DFT results

HISS+SOC predicts that SrAg5 (space group F-43m) has a density of states within about 0.2 eV of the Fermi energy of 0.395 states/eV per atom. r2SCAN+rVV10 predicts that Fe$_6$AlGe (space group P4/mmm) has a computed band gap of 0.0 eV. r²SCAN predicts that La$_2$Rh$_3$Au (space group R$\bar{3}$m) has a volume of 19 Å³/atom. r²SCAN predicts that Ti$_2$CoAl$_3$ (space group P4/mmm) has a computed band gap of 0.0 eV. GAM gives LaAg$_2$Zn$_2$ (space group Fmmm) (remark: doubtful: it relaxed to a cell whose proportions differ from the given one's by over 8%) a volume of 23 Å³/atom. r²SCAN gives YPd$_2$Al$_3$ (space group P6/mmm) a density of states within about 0.2 eV of the Fermi energy of 0.397 states/eV per atom. r²SCAN predicts that InAl$_2$GaAsBi$_3$ (space group Pm) has a density of 6.278 g/cc, a nearest-neighbor distance averaged over all atoms of 2.639 Å, a cell parameter a of 7.704 Å, a b of 4.428 Å, a lattice parameter c of 7.729 Å and a conventional unit-cell parameter β of 109.4 °. HSE06 gives Mn2Co4In3Ga3 (space group I4/mmm) a density of states within about 0.4 eV of the Fermi energy of 0.373 states/eV per atom, a spin polarisation near the Fermi level of -29.28 % and a maximum site-projected spin moment of 4.410 Bohr magnetons. PBEsol predicts that Sc$_3$HfSn$_2$C$_2$ (space group P3m1) has a c$_{33}$ of 212.9 GPa, a c$_{44}$ of 68.97 GPa, a Poisson's ratio (Voigt–Reuss–Hill average) of 0.219, a longitudinal acoustic velocity (polycrystalline average) of 5.595 km s⁻¹, a v$_t$ (polycrystal) of 3.355 km s⁻¹ and a Debye temperature Θ$_D$ from the average sound velocity of 425.5 K. HSE06 predicts that CuHg$_2$GaS$_4$ (space group I$\bar{4}$) has a volume of 22 Å³/atom. PBEsol predicts that Hf$_3$TiO$_8$ (space group C2/m) (remark: without LO-TO splitting) has a highest phonon wavenumber at q = 0 (without LO–TO splitting) of 792 cm^-1. PET-MAD-S 1.6 (machine-learned potential) gives Rb2GaAlO4 (space group I-4) (remark: without LO-TO splitting) a highest phonon wavenumber at q = 0 (without LO–TO splitting) of 852 cm^-1.